formula	system	method	remark	result
a-InGaO (In:Ga = 3:1)	In atom (neighbours O at 2.09, 2.13, 2.14, 2.15 and 2.24 Å; nearest metal Ga at 2.98 Å; 2.21 Å from the defect) at an O vacancy (charge +1; the missing O was bonded to 1 In and 2 Ga; nearest metals Ga at 1.7 Å, Ga at 2.2 Å, In at 2.2 Å, In at 3.2 Å and Ga at 3.2 Å)	HSE06 on r²SCAN geometries	not checked against measurements; a learned potential made the glass; this method's Ga and In couplings were 30 to 70% too small in two measured radicals; the isotropic part lacks core polarization; this form is never the stable one in HSE06	isotropic hyperfine constant A_iso of ¹¹⁵In 342 MHz; smallest-magnitude principal value of the ¹¹⁵In hyperfine tensor 304 MHz; second-strongest principal hyperfine coupling to the indium-115 nucleus 308 MHz; A_max(¹¹⁵In) (hyperfine principal value of largest magnitude) 415 MHz
low-density amorphous InGaZnO₄ (5.24 g/cm³)	In atom (neighbours O at 2.13, 2.15, 2.17, 2.18, 2.22 and 2.45 Å; nearest metal In at 3.22 Å; 4.48 Å from the defect) at an O vacancy (charge +1; the missing O was bonded to 2 In and 1 Zn; nearest metals In at 2.0 Å, In at 2.0 Å, Zn at 2.2 Å, Zn at 3.1 Å and Ga at 3.1 Å)	LAK on r²SCAN geometries	not checked against measurements; a learned potential made the glass; the isotropic part lacks core polarization; this form is never the stable one in HSE06	isotropic hyperfine constant A_iso of ¹¹⁵In 72.0 MHz; smallest-magnitude principal value of the ¹¹⁵In hyperfine tensor 70.2 MHz; second-strongest principal hyperfine coupling to the indium-115 nucleus 70.6 MHz; A_max(¹¹⁵In) (hyperfine principal value of largest magnitude) 75.3 MHz
a-InGaZnO (In:Ga:Zn = 3:2:1)	In atom (neighbours O at 2.14, 2.15, 2.15, 2.19, 2.25 and 2.27 Å; nearest metal Zn at 2.97 Å; 2.95 Å from the defect) at interstitial H (charge 0; as H on metal; nearest metals Zn at 1.7 Å, Ga at 2.5 Å, In at 2.8 Å, Ga at 2.9 Å and In at 2.9 Å)	HSE06 on r²SCAN geometries	a learned potential made the glass; this method's Ga and In couplings were 30 to 70% too small in two measured radicals; the isotropic part lacks core polarization; this form is never the stable one in HSE06	isotropic hyperfine constant A_iso of ¹¹⁵In -55.0 MHz; smallest-magnitude principal value of the ¹¹⁵In hyperfine tensor -54.0 MHz; second-strongest principal hyperfine coupling to the indium-115 nucleus -54.5 MHz; A_max(¹¹⁵In) (hyperfine principal value of largest magnitude) -56.7 MHz
a-InGaZnO (In:Ga:Zn = 10:1:1)	metal with the most spin at an O vacancy (charge +1)	DFT (r2SCAN)	not checked against measurements; a learned potential made the glass; this method's Ga and In couplings were 30 to 70% too small in two measured radicals; the isotropic part lacks core polarization; such forms are almost never the stable ones; some sites may ionize in a larger cell; some sites ionize in HSE06	isotropic ¹¹⁵In hyperfine coupling (mean over 6 sites where that is In) 2771 MHz; lowest ¹¹⁵In Fermi contact hyperfine coupling over 6 sites where the metal in question is In 1465 MHz; ¹¹⁵In isotropic hyperfine parameter a_iso (upper end of the range over 6 sites where that metal is In) 4510 MHz; scatter (1σ) of the isotropic ¹¹⁵In hyperfine coupling (over 6 sites where that is In) 1094 MHz; isotropic ¹¹⁵In hyperfine coupling (mean over the 3 sites where it's bonded to 3 O) 3605 MHz; isotropic ¹¹⁵In hyperfine coupling (mean over the 3 sites where it's bonded to 4 O) 1938 MHz
amorphous In-Ga oxide (In:Ga = 1:1)	In atom (neighbours O at 2.07, 2.13, 2.13 and 2.18 Å; nearest metal Ga at 2.95 Å; 1.92 Å from the defect) at an O vacancy (charge +1; the missing O was bonded to 2 In and 1 Ga; nearest metals Ga at 1.7 Å, In at 1.9 Å, In at 2.7 Å, Ga at 3.1 Å and Ga at 3.2 Å)	DFT (r2SCAN)	not checked against measurements; a learned potential made the glass; this method's Ga and In couplings were 30 to 70% too small in two measured radicals; the isotropic part lacks core polarization; this form is never the stable one in HSE06	isotropic hyperfine constant A_iso of ¹¹⁵In 1308 MHz; smallest-magnitude principal value of the ¹¹⁵In hyperfine tensor 1251 MHz; second-strongest principal hyperfine coupling to the indium-115 nucleus 1254 MHz; A_max(¹¹⁵In) (hyperfine principal value of largest magnitude) 1418 MHz
a-InGaZnO (In:Ga:Zn = 4:1:1)	In atom (neighbours O at 2.10, 2.12 and 2.17 Å; nearest metal Zn at 2.98 Å; 1.53 Å from the defect) with the most spin in its sphere at an O vacancy (charge +1; the missing O was bonded to 2 In and 1 Ga; nearest metals In at 1.5 Å, Ga at 2.6 Å, In at 2.7 Å, Zn at 3.2 Å and In at 4.7 Å)	DFT (r2SCAN)	not checked against measurements; a learned potential made the glass; this method's Ga and In couplings were 30 to 70% too small in two measured radicals; the isotropic part lacks core polarization; this form is never the stable one in HSE06	isotropic hyperfine constant A_iso of ¹¹⁵In 6206 MHz; smallest-magnitude principal value of the ¹¹⁵In hyperfine tensor 6100 MHz; second-strongest principal hyperfine coupling to the indium-115 nucleus 6102 MHz; A_max(¹¹⁵In) (hyperfine principal value of largest magnitude) 6418 MHz
a-InGaZnO (In:Ga:Zn = 2:1:1)	In atom (neighbours O at 2.10, 2.13, 2.15, 2.22 and 2.23 Å; nearest metal Ga at 2.99 Å; 4.42 Å from the defect) at an O vacancy (charge +1; the missing O was bonded to 3 In; nearest metals In at 1.8 Å, In at 2.1 Å, In at 2.3 Å, In at 3.1 Å and Ga at 3.3 Å)	LAK on r²SCAN geometries	not checked against measurements; a learned potential made the glass; it may ionize in a larger cell; the isotropic part lacks core polarization; this form is never the stable one in HSE06	isotropic hyperfine constant A_iso of ¹¹⁵In 300 MHz; smallest-magnitude principal value of the ¹¹⁵In hyperfine tensor 293 MHz; second-strongest principal hyperfine coupling to the indium-115 nucleus 293 MHz; A_max(¹¹⁵In) (hyperfine principal value of largest magnitude) 314 MHz
a-InGaZnO (In:Ga:Zn = 5:1:3)	In atom (neighbours O at 2.03, 2.05, 2.10 and 2.12 Å; nearest metal In at 3.18 Å; 2.35 Å from the defect) at an O vacancy (charge +1; the missing O was bonded to 4 In; nearest metals In at 2.0 Å, In at 2.3 Å, In at 2.4 Å, In at 2.6 Å and In at 3.7 Å)	DFT (r2SCAN)	not checked against measurements; a learned potential made the glass; it may ionize in a larger cell; this method's Ga and In couplings were 30 to 70% too small in two measured radicals; the isotropic part lacks core polarization; this form is never the stable one in HSE06	isotropic hyperfine constant A_iso of ¹¹⁵In 154 MHz; smallest-magnitude principal value of the ¹¹⁵In hyperfine tensor 147 MHz; second-strongest principal hyperfine coupling to the indium-115 nucleus 149 MHz; A_max(¹¹⁵In) (hyperfine principal value of largest magnitude) 164 MHz
amorphous In-Ga-Zn oxide (In:Ga:Zn = 5:1:6)	In atom (neighbours O at 2.11, 2.12, 2.13, 2.15 and 2.25 Å; nearest metal Zn at 2.99 Å; 2.02 Å from the defect) at an O vacancy holding one H (charge 0; as H on metal; the missing O was bonded to 2 In and 2 Zn; nearest metals In at 1.8 Å, In at 2.0 Å, In at 2.5 Å, Zn at 2.5 Å and Zn at 2.8 Å)	HSE06 on r²SCAN geometries	not checked against measurements; a learned potential made the glass; it may ionize in a larger cell; this method's Ga and In couplings were 30 to 70% too small in two measured radicals; the isotropic part lacks core polarization; this form is never the stable one in HSE06	isotropic hyperfine constant A_iso of ¹¹⁵In 832 MHz; smallest-magnitude principal value of the ¹¹⁵In hyperfine tensor 789 MHz; second-strongest principal hyperfine coupling to the indium-115 nucleus 792 MHz; A_max(¹¹⁵In) (hyperfine principal value of largest magnitude) 915 MHz
a-InZnO (In:Zn = 1:2)	In atom (neighbours O at 2.03, 2.13, 2.17, 2.22 and 2.35 Å; nearest metal Zn at 2.85 Å; 4.92 Å from the defect) at an O vacancy (charge +1; the missing O was bonded to 2 In and 2 Zn; nearest metals In at 2.0 Å, Zn at 2.1 Å, In at 2.2 Å, Zn at 2.9 Å and Zn at 3.5 Å)	DFT (r2SCAN)	not checked against measurements; a learned potential made the glass; it may ionize in a larger cell; this method's Ga and In couplings were 30 to 70% too small in two measured radicals; the isotropic part lacks core polarization; this form is never the stable one in HSE06	isotropic hyperfine constant A_iso of ¹¹⁵In 114 MHz; smallest-magnitude principal value of the ¹¹⁵In hyperfine tensor 112 MHz; second-strongest principal hyperfine coupling to the indium-115 nucleus 112 MHz; A_max(¹¹⁵In) (hyperfine principal value of largest magnitude) 117 MHz
a-InZnO (In:Zn = 1:3)	In atom (neighbours O at 2.11, 2.14, 2.16, 2.17 and 2.30 Å; nearest metal Zn at 3.02 Å; 2.6 Å from the defect) at an O vacancy (charge +1; the missing O was bonded to 1 In and 3 Zn; nearest metals Zn at 1.9 Å, Zn at 2.0 Å, Zn at 2.4 Å, In at 2.6 Å and Zn at 3.1 Å)	LAK on r²SCAN geometries	not checked against measurements; a learned potential made the glass; it may ionize in a larger cell; the isotropic part lacks core polarization; this form is never the stable one in HSE06	isotropic hyperfine constant A_iso of ¹¹⁵In 87.0 MHz; smallest-magnitude principal value of the ¹¹⁵In hyperfine tensor 84.0 MHz; second-strongest principal hyperfine coupling to the indium-115 nucleus 84.0 MHz; A_max(¹¹⁵In) (hyperfine principal value of largest magnitude) 94.0 MHz
a-InGaZnO (In:Ga:Zn = 2:3:1)	In atom (neighbours O at 2.09, 2.11, 2.13 and 2.36 Å; nearest metal Ga at 3.09 Å; 1.88 Å from the defect) at an O vacancy (charge +1; the missing O was bonded to 1 In and 2 Ga; nearest metals Ga at 1.8 Å, In at 1.9 Å, Ga at 2.8 Å, Ga at 3.2 Å and Ga at 3.6 Å)	HSE06 on r²SCAN geometries	not checked against measurements; a learned potential made the glass; this method's Ga and In couplings were 30 to 70% too small in two measured radicals; the isotropic part lacks core polarization; this form is never the stable one in HSE06	isotropic hyperfine constant A_iso of ¹¹⁵In 2078 MHz; smallest-magnitude principal value of the ¹¹⁵In hyperfine tensor 2007 MHz; second-strongest principal hyperfine coupling to the indium-115 nucleus 2011 MHz; A_max(¹¹⁵In) (hyperfine principal value of largest magnitude) 2216 MHz
a-InGaZnO (In:Ga:Zn = 2:1:3)	In atom (neighbours O at 2.11, 2.19, 2.22, 2.23, 2.24 and 2.35 Å; nearest metal Ga at 3.00 Å; 6.24 Å from the defect) at an O vacancy holding one H (charge 0; as H on metal; the missing O was bonded to 3 In and 1 Zn; nearest metals In at 2.0 Å, In at 2.1 Å, Zn at 2.4 Å, Zn at 3.2 Å and Zn at 3.2 Å)	HSE06 on r²SCAN geometries	not checked against measurements; a learned potential made the glass; it may ionize in a larger cell; this method's Ga and In couplings were 30 to 70% too small in two measured radicals; the isotropic part lacks core polarization; this form is never the stable one in HSE06	isotropic hyperfine constant A_iso of ¹¹⁵In 59.9 MHz; smallest-magnitude principal value of the ¹¹⁵In hyperfine tensor 59.7 MHz; second-strongest principal hyperfine coupling to the indium-115 nucleus 59.9 MHz; A_max(¹¹⁵In) (hyperfine principal value of largest magnitude) 60.2 MHz
a-InGaZnO (In:Ga:Zn = 1:1:2)	In atom (neighbours O at 2.06, 2.10, 2.11, 2.17 and 2.17 Å; nearest metal Zn at 3.07 Å; 4.1 Å from the defect) at an O vacancy (charge +1; the missing O was bonded to 3 In and 1 Zn; nearest metals In at 2.0 Å, Zn at 2.0 Å, In at 2.4 Å, In at 2.8 Å and Zn at 3.7 Å)	HSE06 on r²SCAN geometries	not checked against measurements; a learned potential made the glass; this method's Ga and In couplings were 30 to 70% too small in two measured radicals; the isotropic part lacks core polarization; this form is never the stable one in HSE06	isotropic hyperfine constant A_iso of ¹¹⁵In 169 MHz; smallest-magnitude principal value of the ¹¹⁵In hyperfine tensor 165 MHz; second-strongest principal hyperfine coupling to the indium-115 nucleus 166 MHz; A_max(¹¹⁵In) (hyperfine principal value of largest magnitude) 177 MHz
a-InGaO (In:Ga = 1:5)	In atom (neighbours O at 2.05, 2.10, 2.12, 2.18 and 2.27 Å; nearest metal Ga at 3.00 Å; 4.24 Å from the defect) at an O vacancy (charge +1; the missing O was bonded to 3 Ga; nearest metals Ga at 1.8 Å, Ga at 2.2 Å, Ga at 2.4 Å, Ga at 3.4 Å and Ga at 3.5 Å)	HSE06 on r²SCAN geometries	not checked against measurements; a learned potential made the glass; this method's Ga and In couplings were 30 to 70% too small in two measured radicals; the isotropic part lacks core polarization; this form is never the stable one in HSE06	isotropic hyperfine constant A_iso of ¹¹⁵In -13.1 MHz; smallest-magnitude principal value of the ¹¹⁵In hyperfine tensor -12.8 MHz; second-strongest principal hyperfine coupling to the indium-115 nucleus -13.1 MHz; A_max(¹¹⁵In) (hyperfine principal value of largest magnitude) -13.4 MHz
a-InGaO (In:Ga = 1:2)	In atom (neighbours O at 2.07, 2.09, 2.10 and 2.14 Å; H at 1.93 Å; nearest metal Ga at 3.22 Å; 1.93 Å from the defect) at an O vacancy holding one H (charge 0; as H on metal; the missing O was bonded to 2 In and 1 Ga; nearest metals In at 1.8 Å, Ga at 1.9 Å, In at 2.4 Å, Ga at 3.2 Å and Ga at 3.3 Å)	HSE06 on r²SCAN geometries	not checked against measurements; a learned potential made the glass; it may ionize in a larger cell; this method's Ga and In couplings were 30 to 70% too small in two measured radicals; the isotropic part lacks core polarization; this form is never the stable one in HSE06	isotropic hyperfine constant A_iso of ¹¹⁵In 1079 MHz; smallest-magnitude principal value of the ¹¹⁵In hyperfine tensor 1040 MHz; second-strongest principal hyperfine coupling to the indium-115 nucleus 1043 MHz; A_max(¹¹⁵In) (hyperfine principal value of largest magnitude) 1153 MHz
a-InGaZnO (In:Ga:Zn = 1:3:2)	In atom (neighbours O at 2.11, 2.12, 2.18, 2.19, 2.29 and 2.44 Å; nearest metal Ga at 2.97 Å; 2.44 Å from the defect) at an O vacancy (charge +1; the missing O was bonded to 1 In and 3 Ga; nearest metals Ga at 1.6 Å, Ga at 1.8 Å, Ga at 2.3 Å, In at 2.4 Å and Ga at 3.2 Å)	HSE06 on r²SCAN geometries	not checked against measurements; a learned potential made the glass; this method's Ga and In couplings were 30 to 70% too small in two measured radicals; the isotropic part lacks core polarization; this form is never the stable one in HSE06	isotropic hyperfine constant A_iso of ¹¹⁵In -39.8 MHz; smallest-magnitude principal value of the ¹¹⁵In hyperfine tensor -37.2 MHz; second-strongest principal hyperfine coupling to the indium-115 nucleus -40.5 MHz; A_max(¹¹⁵In) (hyperfine principal value of largest magnitude) -41.6 MHz
a-InGaZnO (In:Ga:Zn = 4:2:3)	In atom (neighbours O at 2.07, 2.09, 2.13, 2.20 and 2.29 Å; H at 2.38 Å; nearest metal In at 2.92 Å; 2.38 Å from the defect) at interstitial H (charge 0; as H on metal; nearest metals Zn at 1.7 Å, In at 2.4 Å, Zn at 3.0 Å, In at 3.2 Å and Zn at 3.2 Å)	LAK on r²SCAN geometries	a learned potential made the glass; the structure isn't a minimum in HSE06; the isotropic part lacks core polarization; this form is never the stable one in HSE06	isotropic hyperfine constant A_iso of ¹¹⁵In -108 MHz; smallest-magnitude principal value of the ¹¹⁵In hyperfine tensor -93.0 MHz; second-strongest principal hyperfine coupling to the indium-115 nucleus -114 MHz; A_max(¹¹⁵In) (hyperfine principal value of largest magnitude) -116 MHz
a-InZnO (In:Zn = 1:1)	In atom (neighbours O at 2.09, 2.12, 2.19, 2.28 and 2.32 Å; nearest metal Zn at 2.91 Å; 2.0 Å from the defect) at an O vacancy (charge +1; the missing O was bonded to 2 In and 1 Zn; nearest metals In at 1.9 Å, In at 2.0 Å, Zn at 2.1 Å, Zn at 3.4 Å and Zn at 3.4 Å)	HSE06 on r²SCAN geometries	not checked against measurements; a learned potential made the glass; it may ionize in a larger cell; this method's Ga and In couplings were 30 to 70% too small in two measured radicals; the isotropic part lacks core polarization; this form is never the stable one in HSE06	isotropic hyperfine constant A_iso of ¹¹⁵In 658 MHz; smallest-magnitude principal value of the ¹¹⁵In hyperfine tensor 628 MHz; second-strongest principal hyperfine coupling to the indium-115 nucleus 632 MHz; A_max(¹¹⁵In) (hyperfine principal value of largest magnitude) 713 MHz
a-InGaZnO (In:Ga:Zn = 3:1:2)	In atom (neighbours O at 2.13, 2.16, 2.22, 2.26 and 2.36 Å; nearest metal Zn at 3.09 Å; 2.0 Å from the defect) with the most spin in its sphere at an O vacancy (charge +1; the missing O was bonded to 1 In and 2 Zn; nearest metals In at 2.0 Å, Zn at 2.1 Å, Zn at 2.2 Å, In at 3.3 Å and Ga at 3.5 Å)	LAK on r²SCAN geometries	not checked against measurements; a learned potential made the glass; the isotropic part lacks core polarization; this form is never the stable one in HSE06	isotropic hyperfine constant A_iso of ¹¹⁵In 2678 MHz; smallest-magnitude principal value of the ¹¹⁵In hyperfine tensor 2602 MHz; second-strongest principal hyperfine coupling to the indium-115 nucleus 2605 MHz; A_max(¹¹⁵In) (hyperfine principal value of largest magnitude) 2825 MHz
a-InGaZnO (In:Ga:Zn = 1:2:1)	In atom (neighbours O at 2.05, 2.07, 2.21 and 2.46 Å; nearest metal Ga at 3.00 Å; 3.46 Å from the defect) with the most spin in its sphere at an O vacancy holding one H (charge 0; as H on metal; the missing O was bonded to 1 In and 2 Ga; nearest metals Ga at 1.9 Å, Ga at 1.9 Å, Zn at 3.0 Å, Ga at 3.1 Å and Ga at 3.2 Å)	DFT (r2SCAN)	not checked against measurements; a learned potential made the glass; this method's Ga and In couplings were 30 to 70% too small in two measured radicals; the isotropic part lacks core polarization; this form is never the stable one in HSE06	isotropic hyperfine constant A_iso of ¹¹⁵In 5231 MHz; smallest-magnitude principal value of the ¹¹⁵In hyperfine tensor 5147 MHz; second-strongest principal hyperfine coupling to the indium-115 nucleus 5153 MHz; A_max(¹¹⁵In) (hyperfine principal value of largest magnitude) 5394 MHz
amorphous In-Ga-Zn oxide (In:Ga:Zn = 2:1:2)	In atom (neighbours O at 2.12, 2.16, 2.18, 2.19, 2.19 and 2.51 Å; nearest metal Zn at 2.99 Å; 3.95 Å from the defect) at an O vacancy holding one H (charge 0; as H on metal; the missing O was bonded to 2 In and 1 Ga; nearest metals Ga at 1.6 Å, In at 1.8 Å, In at 3.2 Å, Ga at 3.2 Å and Zn at 3.5 Å)	HSE06 on r²SCAN geometries	not checked against measurements; a learned potential made the glass; this method's Ga and In couplings were 30 to 70% too small in two measured radicals; the isotropic part lacks core polarization; this form is never the stable one in HSE06	isotropic hyperfine constant A_iso of ¹¹⁵In -33.6 MHz; smallest-magnitude principal value of the ¹¹⁵In hyperfine tensor -32.8 MHz; second-strongest principal hyperfine coupling to the indium-115 nucleus -33.2 MHz; A_max(¹¹⁵In) (hyperfine principal value of largest magnitude) -34.8 MHz
a-InZnO (In:Zn = 2:1)	In atom (neighbours O at 2.08, 2.14, 2.15, 2.16, 2.19 and 2.54 Å; nearest metal In at 3.07 Å; 5.44 Å from the defect) at an O vacancy (charge +1; the missing O was bonded to 4 In; nearest metals In at 2.0 Å, In at 2.3 Å, In at 2.4 Å, In at 2.8 Å and Zn at 3.7 Å)	DFT (r2SCAN)	not checked against measurements; a learned potential made the glass; the structure isn't a minimum in HSE06; it may ionize in a larger cell; this method's Ga and In couplings were 30 to 70% too small in two measured radicals; the isotropic part lacks core polarization; this form is never the stable one in HSE06	isotropic hyperfine constant A_iso of ¹¹⁵In 60.1 MHz; smallest-magnitude principal value of the ¹¹⁵In hyperfine tensor 58.2 MHz; second-strongest principal hyperfine coupling to the indium-115 nucleus 58.3 MHz; A_max(¹¹⁵In) (hyperfine principal value of largest magnitude) 63.8 MHz
a-InGaZnO (In:Ga:Zn = 1:1:4)	In atom (neighbours O at 2.06, 2.06, 2.07, 2.08 and 2.58 Å; nearest metal Zn at 3.00 Å; 3.68 Å from the defect) at an O vacancy holding two H (charge +1; as two H on metals; the missing O was bonded to 1 In and 3 Zn; nearest metals Zn at 1.8 Å, Zn at 1.9 Å, Zn at 2.1 Å, In at 2.6 Å and Ga at 3.2 Å)	HSE06 on r²SCAN geometries	a learned potential made the glass; this method's Ga and In couplings were 30 to 70% too small in two measured radicals; the isotropic part lacks core polarization; this form is never the stable one in HSE06	isotropic hyperfine constant A_iso of ¹¹⁵In -28.9 MHz; smallest-magnitude principal value of the ¹¹⁵In hyperfine tensor -26.6 MHz; second-strongest principal hyperfine coupling to the indium-115 nucleus -29.8 MHz; A_max(¹¹⁵In) (hyperfine principal value of largest magnitude) -30.3 MHz
a-InGaZnO (In:Ga:Zn = 3:1:1)	In atom (neighbours O at 2.05, 2.10, 2.15, 2.22 and 2.22 Å; nearest metal Ga at 3.15 Å; 4.66 Å from the defect) at an O vacancy (charge +1; the missing O was bonded to 4 In; nearest metals In at 2.1 Å, In at 2.2 Å, In at 2.5 Å, In at 2.6 Å and In at 3.6 Å)	LAK on r²SCAN geometries	not checked against measurements; a learned potential made the glass; the structure isn't a minimum in HSE06; the isotropic part lacks core polarization; this form is never the stable one in HSE06	isotropic hyperfine constant A_iso of ¹¹⁵In 117 MHz; smallest-magnitude principal value of the ¹¹⁵In hyperfine tensor 111 MHz; second-strongest principal hyperfine coupling to the indium-115 nucleus 111 MHz; A_max(¹¹⁵In) (hyperfine principal value of largest magnitude) 128 MHz